First-principles data

Within PBEsol, hexagonal Ca6Pd2Ge in #189 is found to have a K_0 of 41 GPa.
Mn2Fe3Co2 in C2/m was studied in MACE-MPA-0 (machine-learned potential), where its K_0 equals 145 GPa.
orthorhombic SrCd6ZnAg3 in #38 was studied in PET-OMat-S (machine-learned potential), where its K_0 equals 50 GPa.
orthorhombic SrCaMg2Ag4 in #25 was studied in PET-OMat-S (machine-learned potential), where its K_0 equals 29 GPa.
Within PBEsol, chalcopyrite MgSiAs2 in #122 is found to have a K_0 of 63 GPa.
Within PBEsol, monoclinic La4Br5Cl in #12 is found to have a K_0 of 27 GPa.
tetragonal V3CrPt4 in #139 was studied in r²SCAN (remark: doubtful), where its K_0 equals 211 GPa.
monoclinic Li3AcAs2 in #12 was studied in PBEsol, where its K_0 equals 51 GPa.
Within PET-OMat-S (machine-learned potential), orthorhombic Lu2S2Te in #71 is found to have a K_0 of 49 GPa.
Within LDA, cubic NbIrPb in #216 is found to have a K_0 of 183 GPa.
Within PET-OMat-S+D3(BJ) (machine-learned potential), monoclinic Hf4ZrS4Se6 in #8 is found to have a K_0 of 40 GPa.
orthorhombic Cs2AgCuO4 in #38 was studied in PBEsol, where its K_0 equals 31 GPa.